First-principles data

| Compound | System | Functional | Remark | Adsorption energy before reaction (negative if bound) [eV] | Reaction energy (from the separated reactants to the separated products) [eV] | Reaction energy (from the separated reactants to the separated products, at the best site found) [eV] | Reaction energy (from the separated reactants to the adsorbed products, before desorption) [eV] | Desorption energy of the gaseous product [eV] |
|---|---|---|---|---|---|---|---|---|
| amorphous SiO2 with 4.1 OH per nm² | reaction OH* + EtSH → SEt* + H2O (surface group's replacement), 1.45 nm² cell | HSE06-D3(BJ)//r2SCAN+rVV10 | not checked against measurements; one patch of a glass that a learned potential made | -0.86 | 0.58 | 0.23 | 0.17 | 0.40 |